Simulation summary

Q: What does rev-vdW-DF2 give for few-layer WSe2 (N = 4) with AbA BaB AbA BaB stacking order (site order: bottom to top, uppercase = anion) (remark: not checked against measurements)?
A: The interlayer gap d between layers 1 and 2 from the bottom, measured between facing atomic planes is 3.176 Å, the interlayer gap d between layers 2 and 3 from the bottom, measured between facing atomic planes is 3.177 Å and the interlayer gap d between layers 3 and 4 from the bottom, measured between facing atomic planes is 3.176 Å.

Q: What does HSE06-D3(BJ)//r²SCAN+rVV10 give for the reaction O-H* + Mo(NtBu)2(NMe2)2 → O-Mo(NtBu)2(NMe2)* + HNMe2 (Mo(NtBu)2(NMe2)2 = bis(tert-butylimido)bis(dimethylamido)molybdenum) on β-phase Si3N4(0001) covered by 6.0 OH and 6.0 NH per nm² (1.50 nm² supercell) (remark: r2SCAN+rVV10 missed its lab check on barriers; a lower path may exist; the saddle may be that of another motion; the slab has a lower form)?
A: The surface reaction barrier starting from the adsorbed state is 0.05 eV and the apparent barrier (transition state vs. separated reactants) is -1.13 eV.